DFT results

Crystal & Theory & Remark & Result \\
\hline
amorphous BSiON (21 at.% B, 16.5 at.% Si, 58.8 at.% O and 3.8 at.% N) & r²SCAN with HSE06's shift & a learned potential made the glass & calculated E_Tauc 6.84 eV; index of refraction at 633 nm 1.503 \\
amorphous ZrYHfON (24.8 at.% Zr, 7.4 at.% Y, 3.2 at.% Hf, 59.4 at.% O and 5.2 at.% N) & r²SCAN with HSE06's shift & a learned potential made the glass & calculated E_Tauc 4.19 eV; index of refraction at 633 nm 2.213 \\
amorphous Si37B35Al28 oxide & r²SCAN with HSE06's shift & a learned potential made the glass & calculated E_Tauc 7.02 eV; index of refraction at 633 nm 1.490 \\
a-Sb₅₉Se₄₁ & r²SCAN+rVV10 & a learned potential made the glass & mass density (ρ) 5.546 g/cm^3; elastic modulus 22.5 GPa; average atomic coordination 2.73; mean bond distance 2.745 Å; formation energy -0.0639 eV atom⁻¹ \\
a-Se₇₅Te₂₀Ge₅ & r2SCAN & a learned potential made the glass & low-frequency dielectric constant 13.9 \\
a-Al₂O₃-HfO₂-ZrO₂-TiO₂ (molar ratio 14.9:28.7:28.7:27.6) & r2SCAN & a learned potential made the glass & low-frequency dielectric constant 19.7 \\
a-ZnO-HfO₂-Ga₂O₃ (molar ratio 56.2:31.5:12.4) & r²SCAN+rVV10 & a learned potential made the glass & mass density (ρ) 6.893 g/cm^3; elastic modulus 117 GPa; mean coordination of the cations 4.88; mean bond distance 2.006 Å; formation energy -2.42 eV atom⁻¹ \\
Co₆₇B₁₈Fe₁₅ metallic glass & r2SCAN & a learned potential made the glass & mass density (ρ) 8.227 g/cm^3; average atomic coordination 12.3; mean bond distance 2.432 Å; formation energy 0.0220 eV atom⁻¹ \\
a-Si₀.₅₆Al₀.₄₄O₁.₃₆N₀.₂₈ & r²SCAN with HSE06's shift & a learned potential made the glass & calculated E_Tauc 5.63 eV; index of refraction at 633 nm 1.641 \\
a-In₂O₃-Ga₂O₃-SnO₂-ZnO (molar ratio 43.7:15.1:23.8:17.5) & r²SCAN with HSE06's shift & a learned potential made the glass & index of refraction at 633 nm 2.082 \\
amorphous As32Te42Se26 & r²SCAN+rVV10 & a learned potential made the glass & mass density (ρ) 5.092 g/cm^3; elastic modulus 16.7 GPa; average atomic coordination 2.38; mean bond distance 2.591 Å; formation energy 0.0576 eV atom⁻¹ \\
Fe₅₈Ta₁₈Ni₁₆W₈ metallic glass & r2SCAN & a learned potential made the glass & mass density (ρ) 11.29 g/cm^3; average atomic coordination 12.5; mean bond distance 2.655 Å; formation energy 0.140 eV atom⁻¹ \\